Computed values

At the optB88-vdW//rev-vdW-DF2 level, MoI₃/Mo₃Si(110) (Si-terminated) (remark: the same calculation in rev-vdW-DF2 missed its lab check) shows an energy of adsorption (negative = exothermic) of -5.14 eV and an E_form (ref. Mo(s), HI(g), H₂(g)) of -4.55 eV.

At the LAK on r2SCAN geometries level, a Ga atom (neighbours O at 1.85, 1.88 and 1.89 Å; nearest metal Zn at 2.91 Å; 1.8 Å from the defect) with the most spin in its sphere at an O vacancy (charge +1; the missing O was bonded to 2 Ga and 2 Zn; nearest metals Ga at 1.8 Å, Zn at 2.0 Å, Zn at 2.2 Å, Ga at 2.3 Å and Ga at 3.2 Å) in amorphous Ga-Zn oxide (Ga:Zn = 5:1) (remark: a learned potential made the glass; this form is never the stable one in HSE06) shows a s-orbital spin population in the atom's PAW sphere of 0.133 electrons, a p component of the local spin magnetization in the PAW sphere of 0.100 electrons and a d spin density integrated over the atom's PAW sphere of 0.004 electrons.

According to optB88-vdW//rev-vdW-DF2, the surface step TaBr₅* + AlH₃* → AlH₃Br* + TaBr₄* on the aluminum-terminated (110) face of Al₃Ta (remark: this method puts whole depositions too far uphill) has a ΔE_rxn (species adsorbed separately) of -1.06 eV.

At the DFT (r2SCAN) level, the molybdenum–oxygen complex (Mo_In–Oᵢ) in c-indium oxide (charge +3, C1 symmetry, local vibrational mode: the only one found about its light atoms, mainly a stretch of O-O) (remark: its lab check passed, but had no case like this; the defect has a further local mode, which wasn't calculated) shows a harmonic wavenumber ν̃ of 934 1/cm, a harmonic LVM frequency with the defect's ¹⁶O replaced by ¹⁸O of 909 1/cm and a harmonic wavenumber after ¹⁶O → ¹⁸O isotope substitution at an O site 1.45 Å from the defect O atom of 908 1/cm.